BAlAsBi (11-20) surface in R3m, #160, 7.9 Å slab by PET-MAD-S 1.6 (machine-learned potential) -> γ_surf 0.75 J/m^2
Cd2SSe in P4/mmm, (110) surface, 8.3 Å film by PBE+D3 (remark: doubtful: it includes the strain energy of another functional's geometry) -> γ_surf 0.62 J/m^2
delafossite LaCuO2 in R-3m, (11-20) surface, 5.7 Å film by r2SCAN -> γ_surf 0.88 J/m^2
magnesium zinc oxide Mg2ZnO3 in P-3m1, #164, (11-20) slab, 7.5 Å slab by SevenNet-0 (machine-learned potential) -> γ_surf 1.93 J/m^2
Pd in Fm-3m, (001) surface, 9.7 Å film by PBE (remark: doubtful: it includes the strain energy of another functional's geometry) -> γ_surf 1.49 J/m^2 [measured: Pd (fcc, Fm-3m): mean surface energy 2.1 J/m²]
MgCdZnO3 in P3m1, (11-20) surface, 6.7 Å film by PBE -> γ_surf 0.80 J/m^2
CuPt-ordered Ga0.5Al0.5As (11-20) surface, 8.0 Å slab by PET-OMAD-S+D3(BJ) (machine-learned potential) -> γ_surf 0.99 J/m^2
yttrium nickel germanide Y2Ni2Ge in Immm, #71, (100) slab, 6.1 Å slab by r2SCAN -> γ_surf 1.46 J/m^2
CuPt-ordered InGaSb2 in R3m, (11-20) surface, 6.8 Å film by PET-OMat-S (machine-learned potential) -> γ_surf 0.38 J/m^2
rhombohedral LaCoO3 (11-20) surface, 5.4 Å slab by PBEsol -> γ_surf 1.15 J/m^2
sinoite (Si2N2O), (110) slab, 18.8 Å slab by r2SCAN -> γ_surf 2.03 J/m^2
Zr2Si in I4/mcm, (101) surface, 10.3 Å film by PBEsol -> γ_surf 2.19 J/m^2